PBEsol predicts that Zn3Se2Te (space group Cc) (remark: without LO-TO splitting) has a highest phonon wavenumber at q = 0 (without LO–TO splitting) of 220 cm⁻¹.

r2SCAN predicts that Ag2 Mg1 Se4 Ti1 (space group #82) (remark: without LO-TO splitting) has a highest phonon wavenumber at q = 0 (without LO–TO splitting) of 322 cm⁻¹.

PET-MAD-S 1.6 (machine-learned potential) gives Ga1 La1 Rh1 (space group #129) (remark: without LO-TO splitting) a highest phonon wavenumber at q = 0 (without LO–TO splitting) of 203 cm⁻¹.

PET-MAD-S 1.6 (machine-learned potential) predicts that Al4 As3 Ga1 Sb2 (space group #119) (remark: without LO-TO splitting) has a highest phonon wavenumber at q = 0 (without LO–TO splitting) of 367 cm⁻¹.

PET-OMat-S (machine-learned potential) predicts that Al4 Ca1 Ni2 Sc1 (space group #38) (remark: without LO-TO splitting) has a highest phonon wavenumber at q = 0 (without LO–TO splitting) of 354 cm⁻¹.

SevenNet-l3i5 (machine-learned potential) gives YNi2CuGa4 (space group R-3m) (remark: without LO-TO splitting) a highest phonon wavenumber at q = 0 (without LO–TO splitting) of 216 cm⁻¹.

PET-OMat-S (machine-learned potential) gives Hf2WTiO8 (space group Imm2) (remark: without LO-TO splitting) a highest phonon wavenumber at q = 0 (without LO–TO splitting) of 761 cm⁻¹.

PBEsol gives KGeVCl6 (space group P312) (remark: without LO-TO splitting) a highest phonon wavenumber at q = 0 (without LO–TO splitting) of 308 cm⁻¹.

LDA gives Ge1 Se1 Te1 (space group #25) (remark: without LO-TO splitting) a highest phonon wavenumber at q = 0 (without LO–TO splitting) of 290 cm⁻¹.

PBEsol gives Cs1 Cu1 Na2 S2 (space group #139) (remark: without LO-TO splitting) a highest phonon wavenumber at q = 0 (without LO–TO splitting) of 425 cm⁻¹.

PBEsol predicts that TlHClBr (space group Cm) (remark: without LO-TO splitting) has a highest phonon wavenumber at q = 0 (without LO–TO splitting) of 1573 cm⁻¹.

r2SCAN predicts that Au1 Co1 Cu4 Sn6 (space group #164) (remark: without LO-TO splitting) has a highest phonon wavenumber at q = 0 (without LO–TO splitting) of 242 cm⁻¹.

PET-OMat-S (machine-learned potential) gives Cr1 O6 Os1 Tl1 (space group #149) (remark: without LO-TO splitting) a highest phonon wavenumber at q = 0 (without LO–TO splitting) of 727 cm⁻¹.

MACE-MPA-0 (machine-learned potential) gives Sc3RhCo2 (space group P4/mmm) (remark: without LO-TO splitting) a highest phonon wavenumber at q = 0 (without LO–TO splitting) of 259 cm⁻¹.

PBEsol predicts that Ag2 Au3 Sn2 (space group #12) (remark: without LO-TO splitting) has a highest phonon wavenumber at q = 0 (without LO–TO splitting) of 153 cm⁻¹.

EAM (force field) predicts that Al1 Ni5 Pt6 (space group #12) (remark: without LO-TO splitting) has a highest phonon wavenumber at q = 0 (without LO–TO splitting) of 311 cm⁻¹.

PBEsol gives Mg1 Pb3 S2 Se2 (space group #166) (remark: without LO-TO splitting) a highest phonon wavenumber at q = 0 (without LO–TO splitting) of 244 cm⁻¹.

PBEsol gives La3AgO6 (space group P2/m) (remark: without LO-TO splitting) a highest phonon wavenumber at q = 0 (without LO–TO splitting) of 603 cm⁻¹.

MACE-MPA-0 (machine-learned potential) gives Ta2Nb5Co6 (space group R-3m) (remark: without LO-TO splitting) a highest phonon wavenumber at q = 0 (without LO–TO splitting) of 267 cm⁻¹.

PET-OMAD-S (machine-learned potential) gives Mg1 S3 Te2 Zn4 (space group #160) (remark: without LO-TO splitting) a highest phonon wavenumber at q = 0 (without LO–TO splitting) of 329 cm⁻¹.

PET-OMat-S (machine-learned potential) predicts that C4 Mo1 Ti2 W1 (space group #160) (remark: without LO-TO splitting) has a highest phonon wavenumber at q = 0 (without LO–TO splitting) of 692 cm⁻¹.

PET-OMat-S (machine-learned potential) predicts that Fe5 Ti4 V1 (space group #123) (remark: without LO-TO splitting) has a highest phonon wavenumber at q = 0 (without LO–TO splitting) of 357 cm⁻¹.

PBEsol gives Ag1 Se5 Sn4 (space group #87) (remark: without LO-TO splitting) a highest phonon wavenumber at q = 0 (without LO–TO splitting) of 133 cm⁻¹.

PBEsol predicts that Fe2IrAl3 (space group P4/mmm) (remark: without LO-TO splitting) has a highest phonon wavenumber at q = 0 (without LO–TO splitting) of 400 cm⁻¹.